DFT results

Crystal  Symmetry  Theory  Result
Li2CN2  P42/mnm  r2SCAN  bulk modulus 48 GPa
tetragonal GaCo₄Mn₂Sb  P4/mmm, #123  r2SCAN  theoretical band gap 0.00 eV
cubic GaTlCs₂F₆  Fm-3m, #225  r2SCAN+rVV10  theoretical band gap 5.31 eV
tetragonal Sn₉Pd₂Cs₄  P4, #75  PBE  theoretical least direct gap 0.28 eV